DFT-r2SCAN run on amorphous indium-zinc oxide (1:3 In:Zn), Zn atom (bonded to 4 O; 2.31 Å from the defect) at interstitial H (charge -1; as a hydroxyl; nearest metals Zn at 2.3 Å, Zn at 2.4 Å, In at 2.7 Å, Zn at 2.7 Å and Zn at 2.8 Å) (remark: such values missed their lab check; a learned potential made the glass; it may ionize in a larger cell; metals trap two of the electrons, and in HSE06 such forms are almost never as stable as charge +1) finished: C_Q(⁶⁷Zn) = -14.6 MHz, electric-field-gradient (EFG) asymmetry η = 0.72